Task: estimate the PBEsol ΔSCF on r²SCAN+rVV10 geometries result for a C atom (bonded to 3 H and N; one of 8 alike) of intact adsorbed Hf(NMe2)4 on hydroxylated monoclinic HfO2(-111), with 2.3 terminal OH and 2.3 bridging OH per nm² (coverage 0.76 per nm²) (remark: not checked against measurements; at best metastable, as a reacted form is lower).
Answer: core-level C 1s binding-energy shift relative to C bonded to 3 H and N in gaseous Hf(NMe2)4, a mean over 8 such atoms -0.70 eV

Q: What does PBEsol ΔSCF on r²SCAN+rVV10 geometries give for a C atom (bonded to H and 2 C; one of 5 alike) of intact adsorbed SiPh(OMe)3 on dried amorphous SiO2 surface with strained, exposed Si and a free OH density of 1.4 nm⁻² (at a coverage of 0.69/nm²) (remark: not checked against measurements; one small patch, and a learned potential made the glass; the surface is metastable, as it has a lower form; at best metastable, as a reacted form is lower)?
A: The core-level C 1s binding-energy shift (relative to C bonded to H and 2 C in gaseous SiPh(OMe)3, a mean over 5 such atoms) is 0.68 eV.